DFT results

compound; system; functional; remark; arsenic-75 quadrupolar coupling constant CQ [MHz]
GaAs; Te_As-V_Ga, charge 0, spin 1, about C3v symmetry, nucleus: As with 3 Ga at 2.44 to 2.46 Å, with the most spin, mean of 3 alike; DD-PBE0 on HSE06 geometries; "the ground state is unsure; probably depends on the cell's size; rough, as it's sensitive to the k-mesh"; 32.4